- polar orthorhombic HfO2 (space group 29) with cation-site Ca at 3.12% and compensating O vacancies on 1.56% of the O sublattice, (001) film at +3% biaxial strain, one quasi-random Hf31CaO63 cell, uniform polarization reversal with the polar and spacer layers swapping roles: HSE06 on r2SCAN+rVV10 geometries theoretical band gap (at the transition state) 5.28 eV
- wurtzite AlN doped with 33.3% Sc on the cation sites, (0001) film at +2% biaxial strain, one quasi-random Al32Sc16N48 cell: HSE06 on r2SCAN+rVV10 geometries (remark: this method missed its lab check) theoretical band gap (counting any defect levels) 4.03 eV
- (001)-oriented TiO2/ZrO2 superlattice in the rutile structure, 2 and 2 cation planes in turn, stress-free, space group I-4: HSE06 on r2SCAN+rVV10 geometries (remark: not checked against measurements) theoretical band gap 4.00 eV
- wurtzite Al0.67Sc0.33N with Mg on 8.33% of the cation sites and O on 8.33% of the anion sites, stress-free, one quasi-random Al28Sc16Mg4N44O4 cell: HSE06 on r2SCAN+rVV10 geometries (remark: this method missed its lab check) theoretical band gap (counting any defect levels) 4.34 eV
- polar orthorhombic (Pca21) ZrO2 with Al on 6.25% of the cation sites and compensating vacancies on 1.56% of the O sites, (111) film at +1% biaxial strain, one quasi-random Zr30Al2O63 cell: r2SCAN+rVV10 (remark: not checked against measurements) theoretical band gap (counting any defect levels) 3.99 eV
- tetragonal P42/nmc Hf0.5Zr0.5O2 with Sc and Ta substituting 3.12% and 3.12% of the cations, respectively, stress-free, one quasi-random Hf15Zr15ScTaO64 cell: HSE06 on r2SCAN+rVV10 geometries (remark: not checked against measurements) theoretical band gap (counting any defect levels) 5.58 eV
- stack of α-In2Se3 (fourfold side down), α-In2Se3 (fourfold side up) and α-In2Se3 (fourfold side down) (bottom to top) in AbBcA BcAaB AbBcA stacking, sites lettered from the bottom, anions in capitals: HSE06 on r2SCAN+rVV10 geometries (remark: not checked against measurements) theoretical band gap 1.20 eV
- t-Hf0.5Zr0.5O2 (space group P42/nmc) with 6.25% W on the cation sublattice and 3.12% compensating cation vacancies per cation site, stress-free, one quasi-random Zr15Hf14W2O64 cell: HSE06 on r2SCAN+rVV10 geometries (remark: not checked against measurements; the tetragonal cell is distorted, and is tetragonal only on average) theoretical band gap (counting any defect levels) 4.38 eV
- polar o-phase (Pca21) ZrO2 containing uncompensated O vacancies at a site concentration of 3.12%, (001) film at -2% biaxial strain, Zr32O62 cell: HSE06 on r2SCAN+rVV10 geometries (remark: not checked against measurements) theoretical band gap (counting any defect levels) 2.28 eV
- layered hexagonal AlN doped with 33.3 cat% In, held flat, clamped to the wurtzite phase's (0001) plane at 0% biaxial strain, one quasi-random Al32In16N48 cell: r2SCAN+rVV10 (remark: the same calculation in HSE06 missed its lab check) theoretical band gap (counting any defect levels) 2.27 eV
- layered hexagonal (held flat) Al0.67Sc0.33N with Mg on 18.8% of the cation sites and compensating vacancies on 6.25% of the N sites, stress-free, one quasi-random Al23Sc16Mg9N45 cell: HSE06 on r2SCAN+rVV10 geometries (remark: this method missed its lab check) theoretical band gap (counting any defect levels) 1.68 eV
- planar-constrained hexagonal h-GaN with 4.17% of the cations replaced by Zn and 4.17% by Hf, stress-free, one quasi-random Ga44Zn2Hf2N48 cell: HSE06 on r2SCAN+rVV10 geometries (remark: this method missed its lab check) theoretical band gap (counting any defect levels) 2.65 eV
- NaCl-type SrO–BaO superlattice with (001) orientation, 2 and 1 cation planes in turn, stress-free, space group I4/mmm: HSE06 on r2SCAN+rVV10 geometries (remark: not checked against measurements) theoretical band gap 3.67 eV
- polar orthorhombic (Pca21) HfO2 with Gd on 6.25% of the cation sites and Nb on 6.25% of the cation sites, stress-free, one quasi-random Hf28Gd2Nb2O64 cell, uniform polarization reversal through the tetragonal structure: HSE06 on r2SCAN+rVV10 geometries (remark: 4f levels left out) theoretical band gap (at the transition state) 4.79 eV
- polar orthorhombic (Pca21) HfO2, (011) film at -2% biaxial strain: LDA (remark: not checked against measurements) theoretical band gap 4.34 eV
- Mg-doped m-HfO2 (P21/c), 3.12 cat% Mg, with 1.56% compensating O vacancies, clamped to the polar phase's (111) plane at +1% biaxial strain, in its own lowest orientation, one quasi-random Hf31MgO63 cell: HSE06 on r2SCAN+rVV10 geometries (remark: not checked against measurements) theoretical band gap (counting any defect levels) 5.46 eV
- polar Pca2₁ phase of Hf0.5Zr0.5O2 with 6.25 cat.% Ti, clamped to the polar phase's (111) plane at 0% biaxial strain, in its own lowest orientation, one quasi-random Hf15Zr15Ti2O64 cell: r2SCAN (remark: not checked against measurements) theoretical band gap (counting any defect levels) 3.40 eV
- Ca,W-codoped polar orthorhombic Hf0.5Zr0.5O2 (Pca2₁) with 6.25% Ca and 6.25% W on the cation sites, stress-free, one quasi-random Hf14Zr14Ca2W2O64 cell, lowest unconstrained path found for polarization reversal in 32 formula units: HSE06 on r2SCAN+rVV10 geometries theoretical band gap (at the transition state) 4.25 eV
- polar Pca2₁ phase of Hf0.5Zr0.5O2 with 6.25 cat.% Si, stress-free, one quasi-random Hf15Zr15Si2O64 cell: r2SCAN (remark: not checked against measurements) theoretical band gap (counting any defect levels) 4.52 eV
- polar orthorhombic Hf0.5Zr0.5O2 (space group 29) with cation-site Y at 6.25% and compensating O vacancies on 1.56% of the O sublattice, (111) film at -2% biaxial strain, one quasi-random Hf15Zr15Y2O63 cell: r2SCAN (remark: not checked against measurements) theoretical band gap (counting any defect levels) 3.85 eV
- wurtzite Al0.67Sc0.33N doped with 8.33% La on the cation sites, (0001) film at -3% biaxial strain, one quasi-random Al28Sc16La4N48 cell: PBEsol (remark: the same calculation in HSE06 missed its lab check) theoretical band gap (counting any defect levels) 2.60 eV
- P6_3mc ZnO, (0001) film at -1% biaxial strain, uniform polarization reversal through the layered hexagonal structure: HSE06 on r2SCAN+rVV10 geometries theoretical band gap (at the transition state) 2.86 eV
- titanium-doped ZrO2, antipolar orthorhombic phase (Pbca), dopant concentration 6.25% of cation sites, clamped to the polar phase's (001) plane at -2% biaxial strain, in its own lowest orientation, one quasi-random Zr30Ti2O64 cell: LDA (remark: not checked against measurements) theoretical band gap (counting any defect levels) 3.02 eV
- polar orthorhombic ZrO2 (space group 29) with cation-site Ba at 3.12% and compensating O vacancies on 1.56% of the O sublattice, stress-free, one quasi-random Zr31BaO63 cell: HSE06 (remark: not checked against measurements) theoretical band gap (counting any defect levels) 5.32 eV